First-principles data

4H-silicon carbide, (V_{C} + N_{C}) complex, most favourable atomic arrangement for each defect charge; r²SCAN (remark: its two charges lie on unlike sites or axes; not checked against measurements); donor level (0/+1) above E_v: 1.32 eV; pressure coefficient of the (+1/0) charge transition level with respect to the valence band edge: 12 meV/GPa; rate of change with pressure of E_C − E_T for the (+1/0) level: -10 meV/GPa
beta-silicon nitride [P63/m], (O_{i} + H_{i}) complex, spin-polarized, total moment 1 μB at charge state 0 and 0 μB at charge state -1, not the lowest-energy structure but a metastable one at charge state 0; DD-r2SCAN (remark: one charge is never the lowest (negative U)); acceptor ionization energy (-1/0): 1.71 eV; acceptor level (-1/0) below E_c: 5.24 eV
YAG (Y3Al5O12) [Ia-3d], In on Y's site; HSE (remark: the carriers may be the host's own; a charge may not be stable; the host's gap may be too narrow); transition level (0/+2) above E_v: 0.47 eV; transition level (0/+2) below E_c: 5.82 eV
Nb_W defect in a free-standing 2H-WTe2 monolayer; dielectric-dependent range-separated hybrid r2SCAN (remark: depends on the cell's size; a charge is only barely stable; such values missed their lab check); donor level (0/+1) above E_v: 0.07 eV; donor ionization energy (0/+1): 1.83 eV; (+1/0) charge transition level relative to the vacuum level: -5.13 eV
rhombohedral aluminum fluoride, C_{F} center; DD-RSH-CAM (remark: the host's gap may be too wide); triple donor level (+2/+3) above E_v: 6.65 eV; triple donor level (+2/+3) below E_c: 8.86 eV; double donor level (+1/+2) above E_v: 7.01 eV; double donor level (+1/+2) below E_c: 8.50 eV; donor level (0/+1) above E_v: 8.04 eV; donor ionization energy (0/+1): 7.48 eV
C_ad on free-standing ML InSe; dielectric-dependent range-separated hybrid r2SCAN (remark: the defect holds the carrier little better than the perfect sheet does; the same atoms are lower as another defect; such values missed their lab check); double donor level (+1/+2) above E_v: -0.25 eV; double donor level (+1/+2) below E_c: 3.43 eV; (+2/+1) charge transition level relative to the vacuum level: -7.20 eV
HfZrO4 [P-1], interstitial W, an ordered alloy; DD-RSH-CAM (remark: a lower state may be missing; spin-orbit coupling matters here, and is left out; less sure for a partly filled d or f shell; this method missed its lab check); transition level (+4/+5) above E_v: 2.52 eV; transition level (+4/+5) below E_c: 3.99 eV; transition level (+3/+4) above E_v: 3.04 eV; transition level (+3/+4) below E_c: 3.48 eV; triple donor level (+2/+3) above E_v: 3.87 eV; triple donor level (+2/+3) below E_c: 2.65 eV
zinc blende gallium arsenide [F-43m], Rh_{Ga} center; HSE (remark: spin-orbit coupling matters here, and is left out; less sure for a partly filled d or f shell); donor level (0/+1) above E_v: 0.37 eV; donor ionization energy (0/+1): 0.99 eV; acceptor ionization energy (-1/0): 0.85 eV; acceptor level (-1/0) below E_c: 0.51 eV
monoclinic zirconia [P21/c], C_{O} center, Wyckoff position 4e, coordinated by 3 Zr and 1 O at an average distance of 2.21 Å; DD-RSH-CAM (remark: an unsure finite-size correction); transition level (+3/+6) above E_v: 3.41 eV; transition level (+3/+6) below E_c: 2.88 eV
interstitially incorporated Al in amorphous Al2O3, ground-state site in each structural model, averaged over models; PBEsol on r2SCAN geometries (remark: not checked against measurements; a learned potential made the glass; this method may prefer other sites; a charge between them is left out, as it didn't stay on the guest); transition level (+1/+3) above E_v: 2.66 eV
freestanding buckled arsenene monolayer with one adsorbed F atom; rev-vdW-DF2 (remark: depends on the cell's size; such values missed their lab check); donor level (0/+1) above E_v: 0.20 eV; donor ionization energy (0/+1): 1.36 eV; (+1/0) charge transition level relative to the vacuum level: -5.29 eV
wurtzite gallium nitride [P63mc], Ga_{N} center, net magnetization 3 μB (q = +1), 2 μB (q = 0); HSE; donor level (0/+1) above E_v: 2.14 eV; donor ionization energy (0/+1): 1.08 eV
P_Se defect in a free-standing 1T-SnSe2 monolayer; dielectric-dependent range-separated hybrid r2SCAN (remark: the same atoms are lower as another defect; one charge is never the lowest in HSE06 (negative U); such values missed their lab check); donor level (0/+1) above E_v: 1.30 eV; donor ionization energy (0/+1): 1.06 eV; (+1/0) charge transition level relative to the vacuum level: -5.74 eV
magnesium aluminate spinel, B_{O} center; HSE (remark: the host's gap may be too narrow); triple donor level (+2/+3) above E_v: 3.84 eV; triple donor level (+2/+3) below E_c: 3.34 eV; acceptor ionization energy (-1/0): 5.33 eV; acceptor level (-1/0) below E_c: 1.85 eV; double acceptor level (-2/-1) above E_v: 6.12 eV; double acceptor level (-2/-1) below E_c: 1.06 eV
hafnium oxide (HfO2) [Pca21], B_{i} center; DD-RSH-CAM (remark: a lower state may be missing; this method missed its lab check); transition level (+1/+3) above E_v: 4.98 eV; transition level (+1/+3) below E_c: 2.12 eV; transition level (-1/+1) above E_v: 5.05 eV; transition level (-1/+1) below E_c: 2.06 eV
amorphous In2O3 with one O atom replaced by N, at an O position whose bonds to In were 2.12, 2.13, 2.26 and 2.36 Å long before the defect was created; HSE (remark: a learned potential made the glass; not checked against measurements, and a related check on crystals missed; one site in one model); transition level (-1/+1) above E_v: 1.39 eV